First-principles data

| Formula | Space group | Case | Method | Remark | Result |
|---|---|---|---|---|---|
| CsAgCdTe2 | I-4m2, no. 119 | - | rev-vdW-DF2 | - | median energy of optical transitions 3.981 eV |
| KNiO6I | P312, no. 149 | +2.4% axial strain in the [0001] direction | DFT (PBEsol) | doubtful: two programs disagree under PBEsol | median energy of optical transitions 3.397 eV |
| AgGaSO | P1, no. 1 | 60% unlike-species pairs, P1 ordering | DFT (PBEsol) | doubtful: a label or description may not fit the structure that was computed | median energy of optical transitions 5.368 eV; energy relative to the ordered I212121 structure 3.561 meV/atom |
| KNbO3 (potassium niobate) | Pm-3m, no. 221 | - | DFT (PBEsol) | - | median energy of optical transitions 5.082 eV |
| CaSnO3 (calcium stannate) | P4/mbm, no. 127 | same cell size and shape as CaZrO3 | mBJ | - | median energy of optical transitions 9.925 eV |
| Cd2La3YO8 | Amm2, no. 38 | - | r2SCAN meta-GGA | - | median energy of optical transitions 7.699 eV |
| AuCl3 (gold(III) chloride) | P21/c, no. 14 | [001]–[010] shear strain: +4.5% | mBJ | - | median energy of optical transitions 4.921 eV |
| Sn3PbO8 | Pm | +1% biaxial strain in the (001) plane | SCAN+rVV10 | - | median energy of optical transitions 7.330 eV |